Calculated properties

Substitutional Si on the Pd site (Si_Pd) in trigonal PdTe2 (space group P-3m1, #164) (substituted fraction x = 1/9) was studied in r2SCAN+D3(BJ)-ATM+SOC, where its density of states within about 0.4 eV of the Fermi energy equals 0.432 states/eV per atom.

A neutral vacancy on the As sublattice (V_As) (next to 2 Hf, 3 La and 1 Zn) in monoclinic HfZnLaAs3 (space group P2_1/m, #11) (24-site supercell) was studied in DFT (PBEsol), where its density of states within about 0.4 eV of the Fermi energy equals 0.216 states/eV per atom.

A neutral vacancy on the Y sublattice (V_Y) in trigonal Zn3PtRhIrY3 (space group P3, #143) (27-site supercell) was studied in r2SCAN+SOC, where its density of states within about 0.4 eV of the Fermi energy equals 0.449 states/eV per atom.

Sc substituting for Nb in Nb3Ir (space group Pm-3n) (1 in 24) was studied in r2SCAN meta-GGA, where its density of states within about 0.4 eV of the Fermi energy equals 0.649 states/eV per atom.

Within DFT (PBEsol), orthorhombic Al8Cu2IrRu (space group C222, #21) is found to have a density of states within about 0.4 eV of the Fermi energy of 0.384 states/eV per atom.

Nb substituting for Ti in Ti3Pd (space group Pm-3n) (1 in 24) was studied in r2SCAN meta-GGA, where its density of states within about 0.4 eV of the Fermi energy equals 1.196 states/eV per atom.

Within DFT (PBEsol), neutral O in an interstitial position (O_i) in monoclinic ZnSr2Ba (space group C2/m, #12) (32-site supercell) is found to have a density of states within about 0.4 eV of the Fermi energy of 0.945 states/eV per atom.

Within HSE06 hybrid DFT, Au substituting for Cu (next to 3 In and 6 Y) in YCuIn (space group P31m) (1 in 9) is found to have a density of states within about 0.4 eV of the Fermi energy of 0.349 states/eV per atom.